Task: estimate the optB88-vdW//rev-vdW-DF2 result for the reaction AlH3(N(CH3)3)* → AlH2(N(CH3)3)* + H* on Al-terminated θ-CuAl2(001) precovered with 8.2 Cl per nm² (surface cell area 1.46 nm²) (remark: the same calculation in rev-vdW-DF2 missed its lab check on clean surfaces' barriers; the saddle has no imaginary mode on a rigid slab; the surface itself rearranges; the layer rearranges into a higher form than its reference, and a lower one may exist; any barrier to entering the layer is left out).
Answer: E_a,app (from the gas-phase reactant) -1.75 eV

Q: What does RPBE//rev-vdW-DF2 give for the reaction Ru(acac)2(CO)2* → Ru(acac)2(CO)* + CO* on Ru/Si-terminated CsCl-type RuSi(110) (acac: acetylacetonate)?
A: The E_a,app (from the gas-phase reactant) is 2.04 eV.

Q: What does RPBE//rev-vdW-DF2 give for the reaction SiCl3CH2CHCH2* → CH2CHCH2* + SiCl3* on Si-terminated CoSi2(111)?
A: The E_a,app (from the gas-phase reactant) is 2.17 eV.

Task: estimate the RPBE//rev-vdW-DF2 result for the reaction Al(acac)(CH3)2* → Al(CH3)2* + acac* on Rh(111) (acac: acetylacetonate).
Answer: E_a,app (from the gas-phase reactant) 1.38 eV

Q: What does optB88-vdW//rev-vdW-DF2 give for the reaction Al(CH3)3* → Al(CH3)2* + CH3* on Mo(110) precovered with 10.7 F per nm² (1.12 nm² cell) (remark: the same calculation in rev-vdW-DF2 missed its lab check on clean surfaces' barriers; the layer has a lower arrangement that the search missed; the saddle has no imaginary mode on a rigid slab; the layer rearranges into a higher form than its reference, and a lower one may exist)?
A: The E_a,app (from the gas-phase reactant) is -1.30 eV.

Q: What does RPBE//rev-vdW-DF2 give for the surface dissociation step SiHI3* + * → SiHI2* + I* on Co/Si-terminated CoSi(100) (remark: the barrier may be too low, as DFT didn't follow the whole path; it probably has a faster way to split)?
A: The E_a,app (from the gas-phase reactant) is -1.04 eV.

Q: What does RPBE//rev-vdW-DF2 give for the reaction Ti(N(CH3)2)4* → Ti(N(CH3)2)3* + N(CH3)2* on Si-terminated C54-TiSi2(111)?
A: The E_a,app (from the gas-phase reactant) is 0.64 eV.

Q: What does optB88-vdW//rev-vdW-DF2 give for the reaction Ir(acac)3* → Ir(acac)2* + acac* on Ir(111) precovered with 1.2 acac per nm² (1.61 nm² cell, acac: acetylacetonate) (remark: the same calculation in rev-vdW-DF2 missed its lab check on clean surfaces' barriers; the barrier may be far too high, as the path may not begin at the reactant's lowest pose; any barrier to entering the layer is left out; DFT didn't follow the whole path)?
A: The E_a,app (from the gas-phase reactant) is -0.60 eV.

Task: estimate the RPBE//rev-vdW-DF2 result for SiF3I(ads) → SiF2I(ads) + F(ads) on Si-terminated RhSi(011) (MnP type, axes b < a < c) (remark: further bonds break past the saddle).
Answer: E_a,app (from the gas-phase reactant) 1.13 eV

Task: estimate the r2SCAN+rVV10//rev-vdW-DF2 result for the reaction Ni(acac)2* → Ni(CH3C(O)CC(CH3)O)(acac)* + H* on Al/Ni-terminated NiAl(110) precovered with 1.2 acac per nm² (1.64 nm² cell, acac: acetylacetonate) (remark: the same calculation in rev-vdW-DF2 missed its lab check on clean surfaces' barriers; any barrier to entering the layer is left out).
Answer: E_a,app (from the gas-phase reactant) -0.33 eV

Q: What does RPBE//rev-vdW-DF2 give for the reaction cyclo[CH2CH2CH2CH2CH2CH2]* → cyclo[CH2CH2CH2CH2CH2CH]* + H* on Ru(10-15)?
A: The E_a,app (from the gas-phase reactant) is 1.01 eV.

Q: What does RPBE//rev-vdW-DF2 give for the reaction Pt(CH3)3(Cp)* → Pt(CH3)2(Cp)* + CH3* on Si-terminated PtSi(011) (axes b < a < c)?
A: The E_a,app (from the gas-phase reactant) is 0.64 eV.